DFT results

When orthorhombic Al₅B₂P₅As₂ (space group Imm2, orthorhombic) is calculated with GGA-PBEsol, the enthalpy of formation is -0.27 eV atom⁻¹.
When cubic HfCoPdIn (space group P-43m, cubic) is calculated with BEEF-vdW (remark: doubtful), the magnetic moment per atom is 0.22 Bohr magnetons per atom.
We ran LDA on SnH3Cl (space group Cmc21) and found that its CBM effective mass is 0.48 m₀.
When trigonal Hf₄ZrSe₈Te₂ (space group P3m1, trigonal) (at 2 gigapascals) is calculated with rev-vdW-DF2, the DOS near E_F (about ±0.4 eV) is 0.204 states/eV per atom.
When monoclinic C₄H₁₆Cl₄FeN₂ (space group P2₁/c, monoclinic) (at 2 gigapascals) is calculated with rVV10, the lowest zone-centre optic mode frequency (negative when imaginary) is 34.35 cm⁻¹.
We ran rev-vdW-DF2 on monoclinic TaPtS₂Se₂ (space group P2/m, monoclinic) (at 8 gigapascals) and found that its volume is 18.1 Å³/atom.
We ran EAM (force field) on orthorhombic TiMo₅NiPt (space group Pmm2, orthorhombic) and found that its lowest zone-centre optic mode frequency (negative when imaginary) is 102.7 cm⁻¹.
When monoclinic Zn₂Hg₂Se₃S (space group Pm, monoclinic) is calculated with r²SCAN, the CBM effective mass is 0.06 m₀.
We ran LDA+SOC on cubic Mg₆SnSiNF (space group F-43m, cubic) and found that its enthalpy of formation is -0.80 eV atom⁻¹.
When orthorhombic Cr₃Fe₅ (space group Cmmm, orthorhombic) is calculated with GGA-PBEsol (remark: doubtful), the magnetic moment per atom is 0.39 Bohr magnetons per atom.
When V7Ru (space group I4/mmm) is calculated with LDA, the DOS near E_F (about ±0.2 eV) is 1.099 states/eV per atom.
We ran GGA-PBEsol on tetragonal NpMn₂Si₂ (space group I4/mmm, tetragonal) and found that its ρ_calc is 9.031 g/cm^3, its mean NN distance is 2.458 Å, its a-axis length is 3.794 Å, its unit cell dimension c is 10.30 Å and its mean distance d_avg of the 4 nearest atoms from the Mn site is 2.337 Å. Measurements on NpMn2Si2 (I4/mmm) find a = 3.895, c = 9.538 Å (ThCr2Si2 type).